First-principles data

GGA-PBE run on YGa2 [P6/mmm] finished: crystallographic density Dx = 5.99 g cm⁻³, ΔE vs. competing phases = -34 meV atom⁻¹, E_coh = 3.81 eV/atom, Fermi-level density of states = 0.41 per eV per atom